Calculated properties

| Formula | Symmetry | Case | Method | Remark | Result |
|---|---|---|---|---|---|
| GaAl2As2Bi | I-4m2 | - | DFT-PBEsol | - | bulk modulus 59 GPa |
| Cs2Sr2PBi | P4mm | - | DFT-PBEsol | - | elastic constant C13 11.20 GPa; elastic constant C33 28.55 GPa; elastic constant C44 4.30 GPa; Poisson's ratio (Hill average) 0.295; longitudinal speed of sound in a polycrystal 2.492 km/s; transverse speed of sound in a polycrystal 1.344 km/s |
| Ir3Mn | P4/mmm | ε_biax = +2.25% in the (110) plane | PET-OMat-S (machine-learned potential) | not the ground state | highest zone-centre vibration of the computed cell 223.4 cm⁻¹; energy relative to the unstrained cell 23.58 meV/atom; mean in-plane stress, positive in tension 11.59 GPa |
| Ni2RuFeY4 | I4/mmm | ε_biax = -2.25% in the (110) plane | r2SCAN+rVV10 | - | volume 18.3 Å³/atom |